Simulation summary

CdGeO₃ in R3̄c by SevenNet-l3i5+D3(BJ) (machine-learned potential) => shear modulus (VRH average) 64.50 GPa, E_Hill 174.0 GPa, frequency of the highest optical mode at Γ in the computed cell 724.9 cm^-1, Voigt-Reuss-Hill Poisson ratio ν_VRH 0.349, aggregate compressional wave velocity VP 6.179 km/s, aggregate shear-wave velocity VS 2.974 km/s; vs experiment: CdGeO3 (garnet): longitudinal speed of sound 5.77 km/s (polycrystal, sample density 6.50 g/cm3), transverse speed of sound 2.95 km/s (polycrystal, sample density 6.50 g/cm3)
InAl₂P₃ in R3, Pb(Al) center (site 1 of 2), 1 in 16 by MS-B86bl => total spin moment per cell 0.997 μ_B, maximum local spin moment 0.128 μ_B
ordered In₀.₅Ga₀.₅F₃ in R3̄, Si(In) center, 1 in 4 by DFT-HSE06 (remark: doubtful) => total spin moment per cell 0.000 μ_B, maximum local spin moment 0.000 μ_B
(010)-oriented MgSbSe₂I surface in C2/m, 4.0 Å film by DFT (LDA) => electron affinity χ 4.03 eV
Na₂TiO₃, (001)-oriented slab, about 8 Å thick, with K for the outermost Na by DFT-PBEsol => electron affinity χ 0.87 eV
TiS₃ in P2₁/m, Ir(S) center (site 2 of 3), 1 in 24 by r²SCAN+D3(BJ) => energy of substitution 2.91 eV
NiHfAs₂ in Pnma by SevenNet-0 (machine-learned potential) => lowest zone-center optical phonon frequency (negative if imaginary) 33.61 cm^-1
(100)-oriented Li₂CdSiS₄ surface in I4̄, 8.4 Å film by HISS => theoretical Eg 4.03 eV; vs experiment: bulk Li2CdSiS4 (orthorhombic, Pmn21): band gap 3.76 eV
AuSnAs, (112̄0)-oriented slab, about 8 Å thick (on the ordered crystal's own axes), with Ag for the outermost Au by DFT-HSE06 => electronic density of states near the Fermi level (within about 0.2 eV) 0.382 states/eV per atom
InNbO4 in C2/c by DFT-HSE06 => ΔEf -2.31 eV atom⁻¹
(110)-oriented Lu₂Zr₂O₇ surface in C2/m, 5.4 Å film by DFT-HSE06 => surface energy per unit area 1.15 J/m²
PdIn in Pm3̄m, Y(Pd) center, 1 in 16 by DFT-r2SCAN => lattice parameter along the a axis 3.306 Å, doped-site bond distance d_avg, averaged over the 8 nearest neighbours 3.035 Å, relative change in mean atomic volume 3.540 %
MnGaGe in P4/nmm, Li(Ga) center, 1 in 8 by DFT-r2SCAN => electronic density of states near the Fermi level (within about 0.4 eV) 0.407 states/eV per atom, near-EF spin polarization -21.11 %, total spin moment per cell 26.75 μ_B, maximum local spin moment 3.532 μ_B
Ta2NbMo5 in I4/mmm, Hf substituting for Nb, 1 in 4 by DFT-r2SCAN => lattice parameter along the a axis 4.532 Å, cell length c 12.81 Å, doped-site bond distance d_avg, averaged over the 8 nearest neighbours 2.788 Å, relative change in mean atomic volume 0.417 %
HfPt3Pd4 in Immm, (010) surface, 9.9 Å film by DFT-PBEsol => surface energy per unit area 2.19 J/m²
ordered Cd₀.₇₅Zn₀.₂₅Se in Pm, neutral Va(Se) center (site 1 of 4), 32-atom cell, from the pure elements by DFT-r2SCAN => defect formation enthalpy ΔHf 2.88 eV
Nb₃CN₂ in P2₁, As(N) center (site 1 of 2), 1 in 8 by v2-sregTM => electronic density of states near the Fermi level (within about 0.4 eV) 0.377 states/eV per atom
enargite-type Cu₃PSe₄, Ga(Cu) center (site 1 of 2), 1 in 12 by DFT-PBEsol => energy of substitution 0.47 eV
Ga₃NPAs in Cm, Sb(As) center (site 1 of 2), 1 in 6 by DFT-r2SCAN => lattice parameter along the a axis 12.29 Å, unit-cell parameter b 3.701 Å, cell length c 10.37 Å, doped-site bond distance d_avg, averaged over the 4 nearest neighbours 2.543 Å, relative change in mean atomic volume 1.513 %
(100)-oriented FeCo₂Pt surface in I4̄m2, 3.6 Å film by BEEF-vdW => electronic density of states near the Fermi level (within about 0.2 eV) 1.274 states/eV per atom, near-EF spin polarization -71.42 %, maximum local spin moment 3.032 μ_B
Ag₃NO₃Se in R3c, Bi(Se) center, 1 in 4 by r²SCAN+rVV10 => total spin moment per cell 1 μ_B, maximum local spin moment 0.142 μ_B
Rb₂PdAgF₆ in I4/mmm, neutral Agᵢ center, 30-atom cell by DFT (LDA) => electronic density of states near the Fermi level (within about 0.4 eV) 0.240 states/eV per atom
MgZn₅Te₆ in P3m1, Al(Zn) center (site 2 of 5), 1 in 15 by DFT-PBEsol => theoretical HOMO-LUMO gap 0.000 eV
MgCdZnS3 in Imm2 by DFT-HSE06 => lattice parameter along the a axis 3.989 Å, unit-cell parameter b 3.991 Å, cell length c 17.04 Å, ρ_calc 3.651 g/cm³, nearest-neighbor distance averaged over all atoms 2.423 Å, shortest interatomic distance 2.374 Å
ordered InP₀.₅As₀.₂₅Sb₀.₂₅ in Cm, S(As) center (site 2 of 2), 1 in 4 by AM05 (remark: doubtful: it includes the strain energy of another functional's geometry) => energy of substitution -0.01 eV
(100)-oriented HfCrSi surface in Pnma, 13.3 Å film by vdW-DF2 => electronic density of states near the Fermi level (within about 0.2 eV) 0.703 states/eV per atom, near-EF spin polarization 1.73 %, maximum local spin moment 2.981 μ_B
Nb₅VCr₂ in C2 by DFT-PBEsol => ΔEf 0.08 eV atom⁻¹
BaZn₂Al₅ in Immm by DFT-PBEsol => bulk modulus B0 63 GPa
(100)-oriented Bi₂O₂Se surface in C2/c, 4.1 Å film by DFT-HSE06 => theoretical Eg 2.64 eV
(112̄0)-oriented ordered TiW₀.₅Mo₀.₅C₂ surface in R3m, 7.6 Å film by HSEsol (remark: doubtful: it includes the strain energy of another functional's geometry) => surface energy per unit area 3.27 J/m²
Pt₇Ge in Fm3̄m, neutral Va(Ge) center, 32-atom cell by WC => electronic density of states near the Fermi level (within about 0.4 eV) 1.032 states/eV per atom
TaSiC2 in Cm, Ge substituting for Si (site 1 of 2), 1 in 12 by DFT-r2SCAN => energy of substitution 1.45 eV